Simulation summary

Crystal & Space group & Case & Functional & Remark & Result \\
\hline
Ge$_2$SnTe$_4$ & C2/m, monoclinic & (110) facet, 3.9 Å film & DFT (PBEsol) & doubtful & work function 4.6 eV \\
GaSn2Sb & I-42d & (110) surface, 11.2 Å film & DFT (r2SCAN) & - & work function 4.3 eV \\
trigonal AuPd₂Te₆ & P3̄1m, trigonal & neutral H interstitial, 27-atom cell, chemical potentials of the pure elements & SOGGA11 & doubtful: it includes the strain energy of another functional's geometry & defect formation energy 1.2 eV \\
CaPb$_2$Br$_6$ & C2/m, monoclinic & free-standing 2D crystal, 2 layers & r²SCAN+rVV10 & - & electron affinity 3.6 eV \\
ScRhNi$_4$ & F-43m, cubic & neutral scandium vacancy (V$_{\mathrm{Sc}}$), 24-atom cell & HISS & doubtful: the cells may be in different spin or electronic states, so their differences needn't come from the stated change & density of states within about 0.4 eV of the Fermi level 0.356 states/eV per atom; spin polarisation near the Fermi level -34.76 %; net spin moment of the cell 14.95 μB; largest spin moment on one atom 0.966 μB \\
ZnSb$_2$Te & R3m, rhombohedral & iodine replacing tellurium (I$_{\mathrm{Te}}$), 1 in 7 & HSE06+D3(BJ) & - & calculated widest gap near the Fermi level 0.309 eV; calculated gap between filled and empty levels 0.000 eV \\
Ta$_3$W$_4$Mo & P4/mmm, tetragonal & - & DFT (PBEsol) & - & density of states within about 0.4 eV of the Fermi level 0.527 states/eV per atom \\
Cs$_4$PdPtNi$_2$H$_{12}$ & C2/m, monoclinic & - & DFT (PBEsol) & - & volume 16 Å³/atom \\
Sn$_2$PtS$_2$Se$_4$ & P3m1, trigonal & arsenic replacing sulfur (As$_{\mathrm{S}}$) (next to 3 Pt), 1 in 8 & r²SCAN+rVV10 & - & lattice constant a 3.751 Å; lattice constant c 17.28 Å; mean distance from the doped site to its 3 nearest neighbours 2.500 Å; change in volume per atom -0.579 % \\
LuWO$_4$Cl & P-1, triclinic & neutral oxygen vacancy (V$_{\mathrm{O}}$) (site 1 of 4), 28-atom cell & SG4 & - & calculated widest gap near the Fermi level 1.534 eV; calculated gap between filled and empty levels 1.337 eV \\
HfNbTi$_2$O$_8$ & Pmm2, orthorhombic & phosphorus replacing oxygen (P$_{\mathrm{O}}$) (site 8 of 8), 1 in 16 & HISS & - & density of states within about 0.4 eV of the Fermi level 0.116 states/eV per atom \\
ordered MgSe$_{0.5}$Te$_{0.5}$ & R3m, rhombohedral & - & HISS+SOC & - & calculated widest gap near the Fermi level 2.683 eV; calculated gap between filled and empty levels 2.683 eV \\
Hf$_4$GeC$_2$Bi & P-6m2, hexagonal & silicon replacing germanium (Si$_{\mathrm{Ge}}$), 1 in 4 & r²SCAN+D3(BJ)-ATM+SOC & - & density of states within about 0.4 eV of the Fermi level 0.409 states/eV per atom \\
Cr$_8$Ru & I4/mmm, tetragonal & - & DFT (PBEsol) & - & energy of formation 0.1 eV/atom \\
VSiO$_3$ & C2/c, monoclinic & (001) facet, 5.0 Å film & DFT (r2SCAN) & not the ground state & net moment 0.4 μB/atom \\
NbCoAl5 & P4/mmm & - & LDA (VWN) & - & density of states within about 0.4 eV of the Fermi level 0.507 states/eV per atom \\
Zr$_2$Cr$_3$Si & P6$_3$/mmc, hexagonal & manganese replacing chromium (Mn$_{\mathrm{Cr}}$), 1 in 18 & DFT (LDA) & doubtful: it includes the strain energy of another functional's geometry & substitution energy -0.4 eV \\
W$_2$Si & I4/mcm, tetragonal & gallium replacing silicon (Ga$_{\mathrm{Si}}$), 1 in 8 & PET-OMat-S (machine-learned potential) & - & substitution energy 1.3 eV \\
La$_2$AgSn$_2$ & - & (100)-cut slab, about 8 Å thick (on the ordered crystal's own axes) & DFT (PBEsol) & - & lattice constant a 4.842 Å; lattice constant b 7.576 Å; mean distance to the nearest neighbour 3.044 Å; height between the outermost atoms 6.423 Å \\
RhPt$_8$Pd$_2$ & C2/m, monoclinic & (001) facet, 5.9 Å film & DFT (PBEsol) & - & density of states within about 0.2 eV of the Fermi level 1.694 states/eV per atom \\
Nb$_3$WAl$_2$C$_2$ & P3m1, trigonal & neutral aluminum vacancy (V$_{\mathrm{Al}}$) (next to 6 Al and 6 Nb), 32-atom cell, from the pure elements & MACE-MPA-0 (machine-learned potential) & - & defect formation energy 2.5 eV \\
TaSn$_2$S$_3$TeSe$_2$ & Cm, monoclinic & - & rev-vdW-DF2 & - & energy of formation -0.5 eV/atom \\
TbFe₂Si₂ & I4/mmm & - & PBEsol+DMFT & not the ground state & largest lasting moment of a d shell in the paramagnet 0.374 μB; largest instantaneous moment of a d shell 1.716 μB \\
Y2AgSe & Cmcm & - & optPBE-vdW & - & density of states within about 0.2 eV of the Fermi level 0.552 states/eV per atom \\